Calculated properties

Calculations on ZnMe2 adsorbed on bare W(110) (molecular adsorption, coverage 0.88 nm⁻²) with r2SCAN+rVV10 (remark: at best metastable, as a reacted form is lower in r2SCAN+rVV10) yield a shortest adsorbate–surface Zn–W distance of 2.57 angstrom, a shortest adsorbate–surface C–W distance of 2.73 angstrom and a largest Zn-C bond length change upon adsorption of 0.077 angstrom.